gas-phase reaction CoCp2 + Si(OH)4 → Co(OSi(OH)3)Cp + CpH, second reactant: a molecular model of a silanol, in a model with no Si-H; surface modeled: silica; ωB97X-D3(BJ) (remark: the new group bends back onto the metal, which a surface may not allow); Co-O bond length in the first product (bond formed by the reaction): 1.91 Å; Mayer bond order of the first product's new cobalt–oxygen bond: 0.66; Hirshfeld charge q(Co) in the first product: 0.38 e
hydroxylated wurtzite ZnO(0001), with 5.6 bridging OH per nm², In atom (in C5H13InNO; bonded to C and O, and to 2 O of the surface) of the adsorbed product of the step O-InMe(dmp)* + H2O → O-In(OH)(dmp)* + CH4 (earlier: InMe2(dmp) binds at O-H and loses Me as CH4; dmp = 3-dimethylaminopropyl), coverage 0.92 per nm²; r²SCAN ΔSCF on r²SCAN+rVV10 geometries (remark: not checked against measurements; the slab has an unscreened polarization field; the product may have lower forms); core-level In 3d5/2 binding-energy shift (relative to In bonded to 3 C and N in gaseous InMe2(dmp)): -1.74 eV; initial-state part of the In 3d5/2 shift (relative to In bonded to 3 C and N in gaseous InMe2(dmp)): -0.77 eV; final-state (screening) part of the In 3d5/2 shift (relative to In bonded to 3 C and N in gaseous InMe2(dmp)): -0.97 eV
diffusion of the Si vacancy along the coincidence interface of Si-terminated NiSi2(111) with O-terminated α-quartz SiO2(0001), matched at 7:4 surface cells, rotated by 19.1°, SiO2 strained by 2.4% and 2.4%; GGA-PBEsol (remark: the same calculation in r2SCAN missed its lab check; an idealized interface); E_seg relative to the same defect in bulk NiSi2 (negative = bound): 0.15 eV
dissociation of adsorbed HF into adsorbed F and H on Pt(111); harmonic transition-state theory on RPBE//rev-vdW-DF2; decadic logarithm of the forward rate coefficient in s⁻¹ at 200 °C: 0.8; decadic logarithm of the forward rate coefficient in s⁻¹ at 300 °C: 2.4; decadic logarithm of the forward rate coefficient in s⁻¹ at 400 °C: 3.6; log10 kb (s⁻¹ per site, unit coverages) at 300 °C: 10.2; log10 γ at 300 °C, γ = reaction probability per gas-surface collision: -10.4
β-gallium oxide (C2/m, no. 12), cobalt replacing gallium, on the Ga site with 6 O neighbours at a mean 2.00 Å, net spin 2 μB at charge 0 and 3 μB at charge -1, in a metastable form at charge 0; HISS (remark: a lower electronic state was found; such values missed their lab check); vertical optical emission energy, conduction band to defect, charge 0 before capture: 1.53 eV; vertical absorption energy for exciting an electron from the defect at charge -1 to the conduction band: 4.21 eV
the gas-phase dissociation AcOnBu → CH3CH2CH2CHOC(O)CH3 + H, parent molecule: butyl acetate; CCSD(T)//ωB97X-D3(BJ) (remark: not checked against measurements); D_0: 4.17 eV
amorphous mixed oxide of indium, gallium and zinc in the atomic proportions 3:2:1, O atom (bonded to 4 In at 2.09 to 2.42 Å), defect-free, quenched sample 4; HSE06 on r²SCAN geometries (remark: such values missed their lab check; a learned potential made the glass); ¹⁷O quadrupolar coupling constant C_Q: 3.41 MHz
gaseous Cu(thd)2⁺, triplet, cation of: bis(2,2,6,6-tetramethyl-3,5-heptanedionato)copper; ωB97X-D3(BJ) (remark: a ground state's spin is unsure); shortest centre–ligand Cu–O bond distance: 1.857 Å; longest Cu(center)–O(ligand) distance: 2.006 Å; smallest ∠(O–Cu–O): 87 °; widest angle at copper between two Cu–O bonds: 175 °